Computed values

With DFT (r2SCAN), we obtain for an N dangling bond (backed by three Ga) with S in place of the N near the interface of Al2O3 on Al0.25Ga0.75N(0001) (1.2 Å into the Al0.25Ga0.75N from interface 2, the N face, (000-1), of Al0.25Ga0.75N against Al2O3) (remark: one site in one model; shallow levels aren't counted) a stable charge state across the Al₀.₂₅Ga₀.₇₅N band gap of 0.00 e.